We ran DFT (r2SCAN) on the (001) surface of C54 TiSi2 (8.6 Å thick film) (remark: doubtful: it includes the strain energy of another functional's geometry) and found that its surface energy per unit area is 2.04 J m-2.